Computed values

According to r²SCAN, Sc3Ir2PdSn3 (P-62m) has an EPC constant λ of 0.19, a percentage of the electron-phonon coupling constant λ from the three lowest branches of 36 %, a superconducting critical temperature T_c of 0.00 K, an anisotropic superconducting transition temperature of 0.00 K, a Sommerfeld constant γ including the electron-phonon factor (1 + λ) of 4.6 mJ/(K² mol of formula units) and a total DOS at the Fermi level (both spins) of 0.18 per eV per atom.
According to r²SCAN, NaAu2 (Fd-3m, no. 227) has an EPC constant λ of 0.30, a percentage of the electron-phonon coupling constant λ from the three lowest branches of 41 %, a superconducting critical temperature T_c of 0.00 K, an anisotropic superconducting transition temperature of 0.00 K, a Sommerfeld constant γ including the electron-phonon factor (1 + λ) of 2.2 mJ/(K² mol of formula units) and a total DOS at the Fermi level (both spins) of 0.24 per eV per atom.
According to r²SCAN, PrCo2B2 (I4/mmm, no. 139) has an EPC constant λ of 0.31, a percentage of the electron-phonon coupling constant λ from the three lowest branches of 41 %, a T_c (superconducting, no 4f moments) of 0.00 K, a superconducting transition temperature from an anisotropic calculation without 4f moments of 0.00 K, a Sommerfeld constant γ including the electron-phonon factor (1 + λ) of 5.8 mJ/(K² mol of formula units) and a total DOS at the Fermi level (both spins) of 0.38 per eV per atom.
According to r²SCAN, Zr3Al4C6 (R-3m, no. 166) has an EPC constant λ of 0.22, a percentage of the electron-phonon coupling constant λ from the three lowest branches of 11 %, a superconducting critical temperature T_c of 0.00 K, an anisotropic superconducting transition temperature of 0.00 K, a Sommerfeld constant γ including the electron-phonon factor (1 + λ) of 5.6 mJ/(K² mol of formula units) and a total DOS at the Fermi level (both spins) of 0.15 per eV per atom.
According to GGA-PBEsol, MnCoGa2 (P4/mmm, no. 123) has an EPC constant λ for minority-spin electrons of 0.26 and a λ_tr (minority spin) of 0.29.
At the r²SCAN level, L12 LaPb3 (Pm-3m, no. 221) shows an EPC constant λ of 0.88, a percentage of the electron-phonon coupling constant λ from the three lowest branches of 33 %, a superconducting critical temperature T_c of 3.7 K, an anisotropic superconducting transition temperature of 3.8 K, a Tc (McMillan) of 3.8 K and an Allen–Dynes T_c of 4.0 K. Experimentally, it has a superconducting temperature of 4.05 K (Cu3Au type).
At the GGA-PBEsol level, FePd3Pt2 (Cmmm) shows an EPC constant λ for minority-spin electrons of 0.33 and a λ_tr (minority spin) of 0.36.
According to r²SCAN, filled skutterudite BaRu4P12 has an EPC constant λ of 0.23, a percentage of the electron-phonon coupling constant λ from the three lowest branches of 7 %, a superconducting critical temperature T_c of 0.00 K, an anisotropic superconducting transition temperature of 0.00 K, a Sommerfeld constant γ including the electron-phonon factor (1 + λ) of 9.5 mJ/(K² mol of formula units) and a total DOS at the Fermi level (both spins) of 0.19 per eV per atom.
According to r²SCAN, MgRh6P4 (P-6m2, no. 187) has an EPC constant λ of 0.51, a percentage of the electron-phonon coupling constant λ from the three lowest branches of 25 %, a superconducting critical temperature T_c of 1.2 K, an anisotropic superconducting transition temperature of 1.0 K, a Tc (McMillan) of 1.4 K and an Allen–Dynes T_c of 1.4 K.
According to r²SCAN, Y6MgAl5 (Cmmm, no. 65) has an EPC constant λ of 0.19, a percentage of the electron-phonon coupling constant λ from the three lowest branches of 16 %, a superconducting critical temperature T_c of 0.00 K, an anisotropic superconducting transition temperature of 0.00 K, a Sommerfeld constant γ including the electron-phonon factor (1 + λ) of 12 mJ/(K² mol of formula units) and a total DOS at the Fermi level (both spins) of 0.36 per eV per atom.
According to r²SCAN, Ba4RhAuZn2 (P-6m2, no. 187) has an EPC constant λ of 0.27, a percentage of the electron-phonon coupling constant λ from the three lowest branches of 31 %, a superconducting critical temperature T_c of 0.00 K, an anisotropic superconducting transition temperature of 0.00 K, a Sommerfeld constant γ including the electron-phonon factor (1 + λ) of 11 mJ/(K² mol of formula units) and a total DOS at the Fermi level (both spins) of 0.48 per eV per atom.
At the r²SCAN level, Zr2TaNbGe2 (Immm, no. 71) shows an EPC constant λ of 0.30, a percentage of the electron-phonon coupling constant λ from the three lowest branches of 33 %, a superconducting critical temperature T_c of 0.00 K, an anisotropic superconducting transition temperature of 0.00 K, a Sommerfeld constant γ including the electron-phonon factor (1 + λ) of 7.9 mJ/(K² mol of formula units) and a total DOS at the Fermi level (both spins) of 0.43 per eV per atom.
At the r²SCAN level, CaNiAl9 (P6_3/mmc, no. 194) shows an EPC constant λ of 0.34, a percentage of the electron-phonon coupling constant λ from the three lowest branches of 18 %, a superconducting critical temperature T_c of 0.00 K, an anisotropic superconducting transition temperature of 0.10 K, a Sommerfeld constant γ including the electron-phonon factor (1 + λ) of 9.8 mJ/(K² mol of formula units) and a total DOS at the Fermi level (both spins) of 0.28 per eV per atom.
According to PBEsol + SOC, Sc8Te (P-62m, no. 189) has an EPC constant λ of 0.34, a percentage of the electron-phonon coupling constant λ from the three lowest branches of 25 %, a superconducting critical temperature T_c of 0.00 K, an anisotropic superconducting transition temperature of 0.11 K, a Sommerfeld constant γ including the electron-phonon factor (1 + λ) of 31 mJ/(K² mol of formula units) and a total DOS at the Fermi level (both spins) of 1.10 per eV per atom.
At the r²SCAN level, Sc4GeTe3 (Cmmm) shows an EPC constant λ of 0.27, a percentage of the electron-phonon coupling constant λ from the three lowest branches of 14 %, a superconducting critical temperature T_c of 0.00 K, an anisotropic superconducting transition temperature of 0.00 K, a Sommerfeld constant γ including the electron-phonon factor (1 + λ) of 12 mJ/(K² mol of formula units) and a total DOS at the Fermi level (both spins) of 0.51 per eV per atom.
At the r²SCAN level, SrPdGeN (P4/nmm, no. 129) shows an EPC constant λ of 0.38, a percentage of the electron-phonon coupling constant λ from the three lowest branches of 14 %, a superconducting critical temperature T_c of 0.24 K, an anisotropic superconducting transition temperature of 0.40 K, a Tc (McMillan) of 0.28 K and an Allen–Dynes T_c of 0.28 K.
According to r²SCAN, SrZn2 (Imma) has an EPC constant λ of 0.51, a percentage of the electron-phonon coupling constant λ from the three lowest branches of 40 %, a superconducting critical temperature T_c of 0.75 K, an anisotropic superconducting transition temperature of 0.82 K, a Tc (McMillan) of 0.87 K and an Allen–Dynes T_c of 0.89 K.
At the PBEsol + SOC level, FeB-type ThSi shows an EPC constant λ of 0.44, a percentage of the electron-phonon coupling constant λ from the three lowest branches of 20 %, a superconducting critical temperature T_c of 0.49 K, an anisotropic superconducting transition temperature of 0.62 K, a Tc (McMillan) of 0.61 K and an Allen–Dynes T_c of 0.62 K.
According to r²SCAN, Th2Pd (I4/mcm, no. 140) has an EPC constant λ of 0.65, a percentage of the electron-phonon coupling constant λ from the three lowest branches of 29 %, a superconducting critical temperature T_c of 1.8 K, an anisotropic superconducting transition temperature of 1.9 K, a Tc (McMillan) of 2.0 K and an Allen–Dynes T_c of 2.1 K. In the lab, Th2Pd (I4/mcm) shows a superconducting temperature of 0.85 K (C16).
At the GGA-PBEsol level, Co3CuN (Pm-3m, no. 221) shows an EPC constant λ for minority-spin electrons of 0.70 and a λ_tr (minority spin) of 0.86.
At the GGA-PBEsol level, GdRu2B2 (Fddd, no. 70) shows an EPC constant λ for minority-spin electrons of 0.31 and a λ_tr (minority spin) of 0.35.
At the r²SCAN level, pyrite-type PdSb2 shows an EPC constant λ of 0.29, a percentage of the electron-phonon coupling constant λ from the three lowest branches of 23 %, a superconducting critical temperature T_c of 0.00 K, an anisotropic superconducting transition temperature of 0.00 K, a Sommerfeld constant γ including the electron-phonon factor (1 + λ) of 2.7 mJ/(K² mol of formula units) and a total DOS at the Fermi level (both spins) of 0.29 per eV per atom. In the lab, it shows a superconducting temperature of 1.25 K.
At the r²SCAN level, Dy2Al3Si2 (C2/m, no. 12) shows an EPC constant λ of 0.28, a percentage of the electron-phonon coupling constant λ from the three lowest branches of 20 %, a T_c (superconducting, no 4f moments) of 0.00 K, a superconducting transition temperature from an anisotropic calculation without 4f moments of 0.00 K, a Sommerfeld constant γ including the electron-phonon factor (1 + λ) of 5.6 mJ/(K² mol of formula units) and a total DOS at the Fermi level (both spins) of 0.27 per eV per atom.
According to r²SCAN, NbSn2 (Fddd, no. 70) has an EPC constant λ of 1.37, a percentage of the electron-phonon coupling constant λ from the three lowest branches of 67 %, a superconducting critical temperature T_c of 6.5 K, an anisotropic superconducting transition temperature of 7.1 K, a Tc (McMillan) of 6.5 K and an Allen–Dynes T_c of 7.2 K. Experimentally, it has a superconducting temperature of 2.6 K.